compound  system  theory  remark  energy of reaction with all species adsorbed separately [eV]
the reaction RuO3* → RuO2* + O* on Ru(0001) precovered with 5.9 N per nm²  1.02 nm² cell  rev-vdW-DF2  this method puts whole depositions too far uphill  -0.38
*MoHOCl₂ → *MoOCl₂ + *H over Mo(110)  -  RPBE//rev-vdW-DF2  this method puts whole depositions too far uphill; a pose with a barely broken bond is lower  -0.31